At the DFT (r2SCAN) level, BaAu$_{2}$SnS$_{4}$ (C222$_{1}$) shows an electronic dielectric permittivity ε$_{el}$ (r2SCAN meta-GGA) of 6.86.
At the DFT (PBEsol) level, the (112) facet of TaW$_{3}$B$_{4}$ (Pmm2) shows a surface formation energy of 3.21 J m⁻².
At the DFT (r2SCAN) level, Rh$_{5}$Pt$_{2}$ (I4/mmm) shows a total magnetic moment per atom of 0.00 μ_B/atom.
According to r2SCAN+rVV10, CdSn2As2 (R-3m) has a lowest antisite pair formation energy of 0.19 eV.
According to DFT (r2SCAN), Sr$_{4}$As$_{2}$O (I4/mmm) has a contribution of {001} to the surface area of the equilibrium crystal shape (ECS) of 28.2 %.
According to r2SCANh, LuGa3Nb12O36 (Cm) has a cell volume per atom of 12.2 Å3/atom.
At the DFT-LDA level, La$_{4}$B$_{6}$O$_{15}$ (C2/c) shows a bulk modulus K of 167 GPa.
At the DFT (r2SCAN) level, the (111) facet of ScCo$_{3}$C (Pm$\bar{3}$m) shows a work function Φ of 4.24 eV.
At the DFT (r2SCAN) level, Ag2CO3 (P21/m) shows a density of 6.10 g/cc, an E$_{hull}$ (compound itself excluded from the hull) of -57 meV per atom and an E$_{coh}$ per atom of 4.50 eV atom⁻¹. In experiments on Ag2CO3 (P21/m), the density is 6.1 g/cm³.
According to DFT (r2SCAN), Ga$_{7}$Sn$_{8}$OsF$_{40}$ (P$\bar{1}$) (remark: the magnetic order is undecided) has a maximum on-site magnetic moment of 0.55 μ_B, a μ$_{0M}$ of 0.01 T and a FM stabilisation energy against the most favourable competing order of 0.0 meV per magnetic atom.
At the r2SCAN+rVV10 level, Fe$_{2}$Ni$_{3}$ (I4/mmm) shows a total magnetic moment per atom of 1.55 μ_B/atom. As measured, Fe0.4Ni0.6 (alloy, Fm-3m) has a saturation moment per atom of 1.45 μB.
According to r2SCAN+rVV10, the (0001) facet of BaAl$_{2}$Sb$_{2}$O$_{7}$ (R32) has an ionisation energy of 4.84 eV.
According to hybrid DFT (HSE06), LiU$_{3}$O$_{8}$ (Amm2) has a ΔH$_{f}$ of -3.42 eV atom⁻¹.
At the DFT (r2SCAN) level, Zn$_{4}$InGaO$_{7}$ (P6$_{3}$/mmc) shows a cell volume per atom of 11.8 Å3/atom.
At the DFT (r2SCAN) level, Ca$_{2}$ZnN$_{2}$ (I4/mmm) shows a bulk modulus K of 89 GPa.
At the r2SCAN+rVV10 level, Na$_{2}$CdGe$_{2}$Se$_{6}$ (Cc) shows a ΔH$_{f}$ of -0.71 eV atom⁻¹.